α-cristobalite SiO2(101) with 4.9 single silanols per nm², band of the Si-O stretch of OH bonded to Si (one mode per cell) at the reacting site after the step O-H* + InMe3 → O-InMe2* + CH4, 1.6 nm² cell by DFT (PBEsol) (remark: not checked against measurements; the product may have lower forms; rough, from few k-points) -> infrared intensity (per cell, summed over both in-plane directions) 270 km/mol